Crystal	Space group	Functional	Remark	Net moment [μB/atom]
NbCr2As12	No. 15	DFT-PBE	-	0.20
Ca2RuO4	Cmce	SCAN	doubtful: the run may have ended in a false, metastable or unconverged electronic or spin state	0.00